Simulation summary

Task: estimate the PBEsol result for MoSe2: monolayer MoSe2 with 1 C, 1 O and 1 H added, and 1 Se removed, structure f59281.
Answer: energy relative to the starting structure 1.05 eV

Q: What does PBEsol give for Si: silicon with 1 B and 1 Sb added, and 4 Si removed, structure 0d8457?
A: The energy relative to the starting structure is -1.46 eV.

Task: estimate the PBEsol result for HfO2: polar orthorhombic HfO2 with 1 O, 1 Y and 2 H added, and 1 Hf removed, in charge state +1, structure d39a9a.
Answer: energy relative to the starting structure -0.56 eV

Q: What does PBEsol give for ZrO2: monoclinic ZrO2 with 2 C and 1 Y added, and 1 Zr removed, in charge state −1, structure 88120d?
A: The energy relative to the starting structure is 0.04 eV.